WC predicts that tetragonal Sc3Cu2Zn (P4/mmm) has a near-Fermi-level density of states (DOS, window half-width ≈ 0.2 eV) of 0.732 states/eV per atom.
r2SCAN predicts that hexagonal Ni3PdInBi (P-6m2) has a near-Fermi-level density of states (DOS, window half-width ≈ 0.2 eV) of 0.719 states/eV per atom.
mBEEF gives rhombohedral CrZnO2 (R-3m) (at the lattice parameters of MoZnO2) a near-Fermi-level density of states (DOS, window half-width ≈ 0.2 eV) of 0.408 states/eV per atom, a mean Fermi velocity ⟨vF⟩ of 3.136 10⁵ m/s, a spin polarisation in the vicinity of the Fermi level of 75.22 % and a largest local magnetic moment (spin contribution) of 2.569 μB.
optB88-vdW gives rhombohedral Fe3CoSi4 (R3) a near-Fermi-level density of states (DOS, window half-width ≈ 0.2 eV) of 0.771 states/eV per atom, a spin polarisation in the vicinity of the Fermi level of 27.39 % and a largest local magnetic moment (spin contribution) of 0.358 μB.
HSE06 gives trigonal Pt2Al3 (P-3m1) (under uniaxial strain of -2% in the [11-20] direction) a near-Fermi-level density of states (DOS, window half-width ≈ 0.2 eV) of 0.146 states/eV per atom.
r2SCAN gives HfZrGe2As2 (P4mm) a near-Fermi-level density of states (DOS, window half-width ≈ 0.2 eV) of 0.320 states/eV per atom.
mBEEF gives rhombohedral Pt2Cu3 (R-3m) (at the lattice parameters of Co2Cu3) a near-Fermi-level density of states (DOS, window half-width ≈ 0.2 eV) of 0.339 states/eV per atom.
PBEsol predicts that W2MoCo2Si4 (P3m1) has a near-Fermi-level density of states (DOS, window half-width ≈ 0.2 eV) of 0.326 states/eV per atom, a GH of 51.86 GPa, an isotropic Young's modulus in the Voigt–Reuss–Hill (VRH) scheme of 143.3 GPa, an elastic constant C11 of 260.2 GPa, an elastic constant C12 of 182.5 GPa and an elastic constant C13 of 155.9 GPa.